Simulation summary

Calculations on a shorted capacitor of polar (Pca21) Hf0.5Zr0.5O2 (001) between Pt(111) electrodes (8 cation planes thick, ordered alloy, fcc Pt strained to fit the film, abrupt single-domain model, polarization counted from cubic fluorite) with PBEsol on r²SCAN+rVV10 geometries (remark: the same calculation in r2SCAN+rVV10 missed its lab check; the electrode is strained by up to 5.7%; an electrode reconstructed; includes any change in the interface's bonding) yield a Φ_n(P away from electrode) − Φ_n(P toward electrode) of -0.12 eV.

With HSE06 (partly with r²SCAN force constants) + T-matrix and Boltzmann transport, we obtain for V on Hf's site in monoclinic HfO2 in P21/c (charge +1, no free-carrier scattering, 1e20 defects/cm³, averaged over directions) (remark: the same calculation in r2SCAN missed its lab check on dopants that give free carriers; the defect's scattering is probably a little low; the host's anharmonic force constants fit less well than usual) a phonon thermal conductivity k_ph at room temperature for a Casimir length of 20 nm of 4.49 W/mK, a phonon thermal conductivity k_ph at room temperature for a Casimir length of 100 nm of 6.37 W/mK and a phonon thermal conductivity k_ph at room temperature for a Casimir length of 1000 nm of 8.52 W/mK.

With ωB97X-D3(BJ), we obtain for gaseous IrH(PF3)2⁺ (doublet, cation of: hydridobis(trifluorophosphine)iridium) a stockholder (Hirshfeld) charge on Ir of 0.27 e, a stockholder (Hirshfeld) charge on H of 0.04 e, a Hirshfeld charge on each trifluorophosphine ligand of 0.35 e, an unpaired spin population on iridium from Hirshfeld analysis of 0.97, an unpaired spin population on hydrogen from Hirshfeld analysis of 0.00 and a Hirshfeld spin population on each trifluorophosphine ligand of 0.01.

Calculations on SiCl3CH2CHCH2 adsorbed on Si-terminated MnP-type RhSi(011) (axes b < a < c) with rev-vdW-DF2 yield a shortest C–Si bond length between adsorbate and surface of 1.95 angstrom, a maximum C-C bond length within the adsorbate of 1.57 angstrom, a length of the C–Si bond in the adsorbed state of 1.86 angstrom and a length of the Si–Cl bond in the adsorbed state of 2.06 angstrom.

With ωB97M-V//ωB97X-D3(BJ), we obtain for the gas-phase dissociative ionization e⁻ + CH2ClCH2Cl → CH2ClCHCl + H⁺ + 2 e⁻ (parent molecule: 1,2-dichloroethane) a thermochemical threshold at 0 K of 17.55 eV.

With rev-vdW-DF2, we obtain for SiH2SiH2(ad) → 2 SiH2(ad) on RuSi(110) (CsCl type, Ru/Si-terminated) a Si–Si separation in the transition state of the bond undergoing scission of 3.80 angstrom, a TS imaginary mode frequency with a frozen slab (absolute value) of 89 1/cm, a net Bader charge of the adsorbate at the transition state of 0.51 e and a ZPVE correction to the forward barrier height of -0.08 eV.

Calculations on a surface O atom (bonded to Si, and to Si of the adsorbate; 0.9 Å below the adsorbate-free surface's top heavy atom) beside reacted SiH(NMe2)3 (split into C4H13N2Si (on O) and C2H6N (on Si)) on dehydrated a-SiO2 (strained, exposed Si sites, 1.4 free OH nm⁻²) (surface coverage 0.69 nm⁻²) with r²SCAN on r²SCAN+rVV10 geometries (remark: one small patch, and a learned potential made the glass; the surface is metastable, as it has a lower form; other products may be lower) yield a ground-state Bader charge of O of -1.62 e and a final-state partial charge on O from Bader analysis, including the charge of the core hole of -0.92 e.

Calculations on the gas-phase reaction GaEt3(SMe2) → GaEt3 + Me2S with a collision-limit estimate on r²SCAN-D4//PBE0-D3(BJ) (remark: not checked against measurements) yield a log10 of the upper limit to the high-pressure-limit rate constant (s⁻¹) at 200 °C of 11.9 and a log10 of the upper limit to the high-pressure-limit rate constant (s⁻¹) at 300 °C of 12.9.